Simulation summary

Ga₄Mg₂Y in #15 | RPBE | hydrogen adsorption energy calculated with the RPBE functional -0.22 eV